We ran HSE06 on MnNa2RbO4 (I-4) and found that its directionally averaged hole effective mass (harmonic mean) is 3.780 m_e and its largest single-site spin moment (m_max) is 1.784 μ_B.